[PBEsol] orthorhombic InAl5P2As4 in Pmm2, +2.4% biaxial strain in the (010) plane, other dimensions held: mean distance to the nearest neighbour = 2.474 Å, shortest distance from In to its first shell of neighbours = 2.562 Å, longest distance from In to its first shell of neighbours = 2.632 Å
[PBE] tetragonal PtZn in P4/mmm, on the lattice of NiZn: mean distance to the nearest neighbour = 2.526 Å, mean distance from the Pt site to its 12 nearest neighbours = 2.588 Å
[PBE] cubic LaTiO3 in Pm-3m, on the lattice of InTiO3: mean distance to the nearest neighbour = 2.122 Å, mean distance from the La site to its 12 nearest neighbours = 2.771 Å
[PBE] fluorite-type NiSi2, +2% uniaxial strain along [111], other dimensions held: mean distance to the nearest neighbour = 2.367 Å, shortest distance from Si to its first shell of neighbours = 2.367 Å, longest distance from Si to its first shell of neighbours = 2.389 Å
[PBE] hexagonal MoP, +2% biaxial strain in the (10-10) plane, other dimensions held: mean distance to the nearest neighbour = 2.488 Å, shortest distance from Mo to its first shell of neighbours = 2.488 Å, longest distance from Mo to its first shell of neighbours = 2.499 Å
[PBE] hexagonal MoCoSi in P-62m, on the lattice of MoCoGe: mean distance to the nearest neighbour = 2.430 Å, mean distance from the Si site to its 9 nearest neighbours = 2.518 Å
[PBE+D3(BJ)] hexagonal InGaS2 in P-6m2, on the lattice of InGaSe2: mean distance to the nearest neighbour = 2.494 Å, mean distance from the S site to its 3 nearest neighbours = 2.494 Å
[PBEsol] cubic perovskite PbTiO3: mean distance to the nearest neighbour = 2.121 Å, lattice constant a = 3.917 Å, mean distance from the Ti site to its 6 nearest neighbours = 1.959 Å [observed: a = 3.96 Å (cubic perovskite)]
[PBE+D3(BJ)] hexagonal InGaSe2 in P-6m2, on the lattice of InGaS2: mean distance to the nearest neighbour = 2.509 Å, mean distance from the Se site to its 3 nearest neighbours = 2.520 Å
[PBEsol] anatase-type SnO2, +2.4% biaxial strain in the (001) plane, other dimensions held: mean distance to the nearest neighbour = 2.079 Å, shortest distance from O to its first shell of neighbours = 2.079 Å, longest distance from O to its first shell of neighbours = 2.112 Å
[PBEsol] tetragonal Ag2NiSn in P4/nmm, -4.5% biaxial strain in the (001) plane, other dimensions held: mean distance to the nearest neighbour = 2.631 Å, shortest distance from Ag to its first shell of neighbours = 2.630 Å, longest distance from Ag to its first shell of neighbours = 3.279 Å
[PBEsol] MoSnS4, sheet, on the lattice of ZrSnS4: mean distance to the nearest neighbour = 2.435 Å, height between the outermost atoms = 2.770 Å, mean distance from the Mo site to its 6 nearest neighbours = 2.433 Å
[PBE] monoclinic Al2GeSiO7 in Cm, +1% biaxial strain in the (001) plane, other dimensions held: mean distance to the nearest neighbour = 1.718 Å, shortest distance from Si to its first shell of neighbours = 1.602 Å, longest distance from Si to its first shell of neighbours = 1.708 Å
[PBEsol] pyrochlore La2Sn2O7, on the lattice of La2Pt2O7: mean distance to the nearest neighbour = 2.108 Å, mean distance from the Sn site to its 6 nearest neighbours = 2.047 Å
[PBE] orthorhombic MgAgP in Pnma, +3% biaxial strain in the (001) plane, other dimensions held: mean distance to the nearest neighbour = 2.603 Å, shortest distance from P to its first shell of neighbours = 2.576 Å, longest distance from P to its first shell of neighbours = 3.109 Å
[PBE] tetragonal Ba2HgZnO4 in P4/mmm, +2% biaxial strain in the (001) plane, other dimensions held: mean distance to the nearest neighbour = 2.216 Å, shortest distance from Hg to its first shell of neighbours = 2.014 Å, longest distance from Hg to its first shell of neighbours = 2.014 Å
[PBE] monoclinic GeSi5N8 in Pm, +3% uniaxial strain along [010], other dimensions held: mean distance to the nearest neighbour = 1.760 Å, shortest distance from Si to its first shell of neighbours = 1.733 Å, longest distance from Si to its first shell of neighbours = 1.797 Å
[r²SCAN] tetragonal TiTaRu2 in P4/mmm, +1% biaxial strain in the (001) plane, other dimensions held: mean distance to the nearest neighbour = 2.702 Å, shortest distance from Ru to its first shell of neighbours = 2.690 Å, longest distance from Ru to its first shell of neighbours = 3.235 Å
[PBEsol] rhombohedral LiHg in R-3m (remark: doubtful): mean distance to the nearest neighbour = 2.866 Å, lattice constant c = 13.22 Å
[PBEsol] zinc-blende ZnS in F-43m, +2% uniaxial strain along [111], other dimensions held: mean distance to the nearest neighbour = 2.333 Å, shortest distance from Zn to its first shell of neighbours = 2.333 Å, longest distance from Zn to its first shell of neighbours = 2.346 Å
[PBEsol] TaWS4, nanosheet, on the lattice of TaWSe4: mean distance to the nearest neighbour = 2.440 Å, height between the outermost atoms = 3.046 Å, mean distance from the S site to its 3 nearest neighbours = 2.456 Å
[PBEsol] HfN in Fm-3m, on the lattice of NbN: mean distance to the nearest neighbour = 2.191 Å, mean distance from the Hf site to its 6 nearest neighbours = 2.191 Å
[PBEsol] tetragonal KLaHfSnO6 in P4mm, +3.6% biaxial strain in the (001) plane, other dimensions held: mean distance to the nearest neighbour = 2.235 Å, shortest distance from O to its first shell of neighbours = 2.034 Å, longest distance from O to its first shell of neighbours = 2.130 Å
[PBEsol] cubic Ru4N in Pm-3m, on the lattice of Fe4N: mean distance to the nearest neighbour = 1.997 Å, mean distance from the Ru site to its first shell of neighbours = 2.354 Å